Calculated properties

When Li2CeP2 (P-3m1) is calculated with the Bethe-Salpeter equation for an X-ray absorption spectrum (on r²SCAN's bands), the cross-section at the first peak of the P K edge by the Bethe-Salpeter equation is 0.17 Mb. We ran the Bethe-Salpeter equation for an X-ray absorption spectrum (on r²SCAN's bands) on HgPdP2O7 (C2/c) and found that its cross-section at the first peak of the P K edge by the Bethe-Salpeter equation is 0.70 Mb. We ran the Bethe-Salpeter equation for an X-ray absorption spectrum (on r²SCAN's bands) on Zn3(PO4)2 (C2/c) and found that its cross-section at the first peak of the P K edge by the Bethe-Salpeter equation is 0.73 Mb. We ran the Bethe-Salpeter equation for an X-ray absorption spectrum (on r²SCAN's bands) on Ba4P2O (Cmce) and found that its cross-section at the first peak of the P K edge by the Bethe-Salpeter equation is 0.25 Mb. When Li2Ca3Zn2P4 (P-3m1) is calculated with the Bethe-Salpeter equation for an X-ray absorption spectrum (on r²SCAN's bands) (remark: at one of P's 2 sites), the cross-section at the first peak of the P K edge by the Bethe-Salpeter equation is 0.23 Mb. When ordered MgSiAs1.5P0.5 (C2) is calculated with the Bethe-Salpeter equation for an X-ray absorption spectrum (on r²SCAN's bands), the cross-section at the first peak of the P K edge by the Bethe-Salpeter equation is 0.24 Mb. When CuAu-ordered InGaP2 (P-4m2) is calculated with the Bethe-Salpeter equation for an X-ray absorption spectrum (on r²SCAN's bands), the cross-section at the first peak of the P K edge by the Bethe-Salpeter equation is 0.34 Mb. We ran the Bethe-Salpeter equation for an X-ray absorption spectrum (on r²SCAN's bands) on RbNa2P (Pmmn) and found that its cross-section at the first peak of the P K edge by the Bethe-Salpeter equation is 0.24 Mb.